DFT results

Q: What does TASK give for K<sub>2</sub>MgGeS<sub>4</sub> (space group I-42m)?
A: The electron effective mass m* is 0.89 m_e.

Task: estimate the r²SCAN result for CsMnBr3 (space group P63/mmc) (+2% biaxial strain in the (0001) plane) (remark: not the ground state).
Answer: electron effective mass m* 1.52 m_e

Task: estimate the r²SCAN result for Pb<sub>3</sub>Ge<sub>2</sub>SSe<sub>4</sub> (space group R3m).
Answer: electron effective mass m* 0.21 m_e

Q: What does PBEsol give for Cs6RbKHg4P4 (space group Cm)?
A: The electron effective mass m* is 1.01 m_e.

Task: estimate the r²SCAN+rVV10 result for Ba2Sr4N3H3 (space group C2/m) (+1.5% biaxial strain in the (010) plane, other dimensions held).
Answer: electron effective mass m* 0.59 m_e

Q: What does WC give for Ag<sub>3</sub>TlZrS<sub>4</sub> (space group P-43m)?
A: The electron effective mass m* is 0.50 m_e.

Q: What does PBEsol+D3(BJ) give for Cd2SeTe (space group P-4m2)?
A: The electron effective mass m* is 0.05 m_e.

Task: estimate the HSE06+D3 result for carbon diselenide (CSe<sub>2</sub>) (space group P4<sub>2</sub>/mnm) (under an applied pressure of 4 GPa).
Answer: electron effective mass m* 0.57 m_e